Calculated properties

At the r²SCAN level, a pair made of a scandium dopant on a hafnium site and a zirconium dopant on a hafnium site in m-hafnium oxide (charge -1, atom: O with 1 Zr at 2.02 Å, 1 Sc at 2.07 Å and 1 Hf at 2.10 Å, 2.0 Å from the defect) shows a ground-state Bader charge of O of -1.29 e and a Δq_Bader(O) relative to the pristine bulk of 0.00 e.